Computed values

compound & case & method & remark & defect formation energy at the boundary minus that of the same defect in bulk TiSi$_{2}$ [eV] \\
\hline
diffusion of the pair of substitutional Mo and a vacancy on Ti sites along the (011) twin boundary in C54 TiSi2 & with a the shortest axis and c the longest & DFT (PBEsol) & not checked against measurements & -0.30 \\